Calculated properties

Substitutional lead on the germanium site (PbGe) (site 3 of 3) in orthorhombic Sr₄SiGe₃ (Pmm2) (1 out of 12) was studied in DFT (PBEsol), where its energy of substitution equals 0.44 eV.
tetragonal Co₂Ni₃Al₅ (P4/mmm) was studied in DFT (PBEsol), where its electronic DOS in a window of about ±0.4 eV centered on the Fermi energy equals 0.524 states/eV per atom.
Within DFT (r2SCAN), a (100)-oriented surface of tetragonal Cs₂RbNbOF₅ (I4mm) (13.3 Å slab) is found to have an E_vac − EF of 1.72 eV.
A (110)-oriented surface of tetragonal HfZrMoZn (P4mm) (7.1 Å slab) was studied in DFT (r2SCAN) (remark: doubtful), where its electronic DOS in a window of about ±0.2 eV centered on the Fermi energy equals 1.023 states/eV per atom.